Simulation summary

| formula | symmetry | functional | calculated energy gap [eV] |
|---|---|---|---|
| TiNiAl2 | Cmcm | GGA-PBEsol | 0.0 |